Simulation summary

| formula | symmetry | case | functional | binding energy (positive if they attract) (Ba_Hf(-2) + Zr_Hf(0) → Ba_Hf–Zr_Hf(-2)) [eV] |
|---|---|---|---|---|
| monoclinic HfO2 | P2_1/c | Ba–Zr defect pair (Ba_Hf–Zr_Hf) | r2SCAN meta-GGA | 0.04 |